We ran B3LYP-D4/C-PCM on Si–C bond cleavage by aqueous OH⁻ in the low-k organosilicate cluster model Si(CH₃)(OH)₂-CH₃ (3 further explicit waters, etchant at 1 mol/L, associative path) (remark: this method missed its lab check; B3LYP-D4 and ωB97M-V disagree, so the saddle may be misplaced) and found that its G(top) − G(bottom) at 25 °C for the two points that set the ωB97M-V barrier is 167.0 kJ mol⁻¹.
When the aqueous Si(OH)₂F-OSiH₃ + HF₂⁻ reaction (Si–O cleavage, SiO₂ cluster model) (6 further explicit waters, etchant at 1 mol/L, associative path) is calculated with B3LYP-D4/C-PCM (remark: this method missed its lab check), the G(top) − G(bottom) at 25 °C for the two points that set the ωB97M-V barrier is 31.2 kJ mol⁻¹.
When F⁻-induced Si-Ge bond rupture with NH₄⁺ present in the SiH(OH)₂-GeH₃ cluster model of SiGe in aqueous media (3 further explicit waters, etchant at 1 mol/L, its parts already together, associative path) is calculated with B3LYP-D4/C-PCM (remark: this method missed its lab check; ωB97M-V's barriers for Ge and SiGe are far above those from measured etch rates), the G(top) − G(bottom) at 25 °C for the two points that set the ωB97M-V barrier is 41.4 kJ mol⁻¹.
We ran B3LYP-D4/C-PCM on MoO₂(OH)–OMoO₂OH + H2O (aqueous Mo–O cleavage, MoO₃ cluster model) (3 further explicit waters, in pure water, hydrolysis) (remark: this method missed its lab check; the metal has fewer neighbors than in many solids, so may react far more easily than its film; the metal may hold too few waters; ωB97M-V's barriers on metals are below measured ones; forms with a further bridge, which can be much lower, were left out) and found that its G(top) − G(bottom) at 25 °C for the two points that set the ωB97M-V barrier is 20.5 kJ mol⁻¹.
When the aqueous cleavage of the Ge-Si bond of Ge(OH)-Si at a corner of a ten-atom cage cut from silicon and capped with H, as on a (111) face, with Si elsewhere (a cluster model of SiGe) by F⁻ (3 further explicit waters, etchant at 1 mol/L, direct path with no adduct) is calculated with B3LYP-D4/C-PCM (remark: this method missed its lab check; ωB97M-V's barriers for Ge and SiGe are far above those from measured etch rates), the G(top) − G(bottom) at 25 °C for the two points that set the ωB97M-V barrier is 148.0 kJ mol⁻¹.
When the aqueous oxidation of the Si-Ge bond of Si(GeH3)2(OH)-GeH3 (a cluster model of SiGe) by H2SO5 (3 further explicit waters, etchant at 1 mol/L, its parts already together, multistep oxidation) is calculated with B3LYP-D4/C-PCM (remark: this method missed its lab check; ωB97M-V's barriers for Ge and SiGe are far above those from measured etch rates), the G(top) − G(bottom) at 25 °C for the two points that set the ωB97M-V barrier is 73.1 kJ mol⁻¹.
When the reaction of the F⁻ anion with the silicon nitride model compound Si(NH₂)₃-NH₂ to break the Si–N bond under aqueous conditions (4 further explicit waters, etchant at 1 mol/L, associative path) is calculated with B3LYP-D4/C-PCM (remark: this method missed its lab check; ωB97M-V's Si-N barriers are far below those from measured etch rates), the G(top) − G(bottom) at 25 °C for the two points that set the ωB97M-V barrier is 65.6 kJ mol⁻¹.
We ran B3LYP-D4/C-PCM on H₃O⁺-assisted acid hydrolysis of the Ge-Ge σ bond in Ge(GeH₃)₂(OH)-GeH₃ in water (cluster model of germanium) (3 further explicit waters, etchant at 1 mol/L, direct path with no adduct) (remark: this method missed its lab check; probably too high, as the hydronium must stay beside the bond; ωB97M-V's barriers for Ge and SiGe are far above those from measured etch rates) and found that its G(top) − G(bottom) at 25 °C for the two points that set the ωB97M-V barrier is 163.3 kJ mol⁻¹.
When wet-etch hydrolysis of the Si-O bond of Si(CH₂CH₂CF₃)(OH)₂-OSiH₃ by water with H₃PO₄ as helper (cluster stand-in for a low-k film or silane monolayer) (3 further explicit waters, etchant at 1 mol/L, associative path) is calculated with B3LYP-D4/C-PCM (remark: this method missed its lab check), the G(top) − G(bottom) at 25 °C for the two points that set the ωB97M-V barrier is 99.6 kJ mol⁻¹.
When the aqueous-phase oxidation of Si(OH)F-Si at its Si-Si bond (edge site, H-passivated Si10 cluster, (100) model) by peracetic acid with HF (3 further explicit waters, etchant at 1 mol/L, its parts already together, multistep oxidation) is calculated with B3LYP-D4/C-PCM (remark: this method missed its lab check), the G(top) − G(bottom) at 25 °C for the two points that set the ωB97M-V barrier is 48.8 kJ mol⁻¹.
We ran B3LYP-D4/C-PCM on the oxidative attack of H₂O₂ together with HCl on the Si–Si bond of the silicon model cluster SiH(SiH₃)(OH)-SiH₃ in water (3 further explicit waters, etchant at 1 mol/L, its parts already together, multistep oxidation) (remark: this method missed its lab check) and found that its G(top) − G(bottom) at 25 °C for the two points that set the ωB97M-V barrier is 92.4 kJ mol⁻¹.
When the aqueous reaction in which F⁻ breaks the Ge-Ge bond of the Ge model cluster GeH₂(GeH₃)-GeH₃ (4 further explicit waters, etchant at 1 mol/L, direct path with no adduct) is calculated with B3LYP-D4/C-PCM (remark: this method missed its lab check; ωB97M-V's barriers for Ge and SiGe are far above those from measured etch rates), the G(top) − G(bottom) at 25 °C for the two points that set the ωB97M-V barrier is 160.4 kJ mol⁻¹.
We ran B3LYP-D4/C-PCM on the aqueous cleavage of the Si-N bond of SiF3-NHSi(CH3)3 (a cluster model of SiCN) by water (3 further explicit waters, in pure water, associative path) (remark: this method missed its lab check; rough, as its top isn't a saddle; ωB97M-V's Si-N barriers are far below those from measured etch rates) and found that its G(top) − G(bottom) at 25 °C for the two points that set the ωB97M-V barrier is 33.6 kJ mol⁻¹.
When H₃PO₄ attack on a WO₂(OH)-OWO₂OH cluster representing WO₃ with W–O bond rupture in aqueous medium (2 further explicit waters, etchant at 1 mol/L, a path on which the metal first binds the new group) is calculated with B3LYP-D4/C-PCM (remark: this method missed its lab check; the metal has fewer neighbors than in many solids, so may react far more easily than its film; the metal may hold too few waters; ωB97M-V's barriers on metals are below measured ones; forms with a further bridge, which can be much lower, were left out), the G(top) − G(bottom) at 25 °C for the two points that set the ωB97M-V barrier is 11.2 kJ mol⁻¹.